{"compound": "KCN", "space_group": "R3m", "observed": "KCN (cubic, Fm-3m): density = 1.52 g/cm³, bulk modulus = 14.3 GPa (single crystal, 298 K, derived from single-crystal elastic constants)", "method": "r²SCAN", "shear modulus [GPa]": 7.0, "Young's modulus [GPa]": 18.9, "Poisson ratio": 0.35, "density [g/cm³]": 1.87, "hydrostatic bulk modulus [GPa]": 19.4, "universal anisotropy index": 2.1}
{"compound": "rhombohedral Hf-W-Al compound Hf₃WAl₈", "space_group": "R3m", "method": "r²SCAN", "plasma frequency [eV]": 3.39, "rms Fermi velocity [×10⁵ m/s]": 4.48, "resistivity times mean free path [×10⁻¹⁶ Ω m²]": 20.6, "lowest plasma frequency [eV]": 3.32, "highest plasma frequency [eV]": 3.53, "resistivity times mean free path along best axis [×10⁻¹⁶ Ω m²]": 19.6}
{"compound": "tetragonal Zr-Co-Zn compound Zr₃Co₂Zn", "space_group": "P4/mmm", "method": "r²SCAN", "formation energy [eV/atom]": -0.3}
{"compound": "MgVB4", "space_group": "Immm", "method": "r²SCAN", "volume [Å³/atom]": 9}